When a substitutional magnesium impurity at the scandium site (next to 9 Ag and 1 Au) in Sc₂AuAg₃ in No. 99 (substituted fraction x = 1/8) is calculated with r2SCAN+SOC (remark: doubtful: it includes the strain energy of another functional's geometry), the substitutional energy is 0.75 eV. We ran PET-MAD-S 1.6 (machine-learned potential) on Y₃InN in No. 221 and found that its volume is 22.5 Å³ per atom. When Ti₂Co₃Ge in No. 194 is calculated with PBEsol, the formation energy from the elements is -0.53 eV/atom. When a substitutional scandium impurity at the hafnium site in HfTaMn₂ in No. 123 (substituted fraction x = 1/8) is calculated with PBEsol, the density of states within about 0.4 eV of the Fermi energy is 0.914 states/eV per atom and the largest single-site spin moment (m_max) is 0.000 μB. When Sc₄SnGeO₄ in No. 65 is calculated with PBEsol, the volume is 16.1 Å³ per atom. We ran HSE06 on the (101) surface of Zr4ZnGa in P4/mcc (6.1 Å film) and found that its density of states within about 0.2 eV of the Fermi energy is 0.835 states/eV per atom. We ran PBEsol on Ga₈As₅Sb₃ in No. 81 and found that its computed energy separation between the highest filled and lowest empty states is 0.131 eV. We ran PBEsol on Bi2SO6 in C2/c and found that its reciprocal of the direction-averaged inverse hole effective mass is 1.278 m_0, its polycrystalline shear modulus in the Voigt-Reuss-Hill approximation is 40.46 GPa, its E_Hill is 107.8 GPa, its Hill-averaged Poisson ratio is 0.333 and its isotropic aggregate VP is 4.554 km s⁻¹. We ran r2SCAN+rVV10 on the (100) surface of Rb3Mn2Br7 in I4/mmm (7.9 Å film) (remark: not the ground state) and found that its surface energy σ is 0.25 J m-2. We ran r2SCAN+rVV10 on a substitutional zinc impurity at the indium site in InGa₇Se₆S₂ in No. 156 (substituted fraction x = 1/4) (remark: doubtful: the moment doesn't fit the electron count, so bands are partly filled on this k-mesh) and found that its net spin magnetization integrated over the cell is 0.775 μB and its largest single-site spin moment (m_max) is 0.075 μB. We ran PET-OMat-S (machine-learned potential) on TaNb₃Ni₈Cu₄ in No. 42 and found that its vt (polycrystal) is 2.663 km s⁻¹ and its Debye characteristic temperature from elastic data is 381.8 K. When a substitutional gold impurity at the platinum site in La₈RuIrPt₂ in No. 10 (substituted fraction x = 1/8) is calculated with vdW-DF2 (remark: doubtful: it includes the strain energy of another functional's geometry), the substitutional energy is 1.21 eV.